Simulation summary

formula	system	functional	remark	result
wurtzite AlN with Ca on 8.33% of the cation sites and Zr on 8.33% of the cation sites	(0001) film at +3% biaxial strain, one quasi-random Al40Ca4Zr4N48 cell, single domain	r2SCAN	not checked against measurements	e33 piezoelectric coefficient 2.42 C/m2; e31 piezoelectric coefficient -0.45 C/m2; e15 piezoelectric coefficient -0.13 C/m2; piezoelectric modulus e31,f of a laterally clamped film -1.62 C/m2
HfO₂:In (Pca2₁, 6.25% cation-site substitution, 1.56% of O sites vacant for charge balance)	0 GPa, Hf₃₀In₂O₆₃ quasirandom supercell, single configuration, single domain, 1-axis on the long axis, 3-axis on the polarization vector as defined from cubic fluorite	r2SCAN+rVV10	not checked against measurements	e33 piezoelectric coefficient -1.19 C/m2; e31 piezoelectric coefficient -1.38 C/m2; e32 piezoelectric coefficient -1.23 C/m2; e15 piezoelectric coefficient -0.14 C/m2; e24 piezoelectric coefficient 0.60 C/m2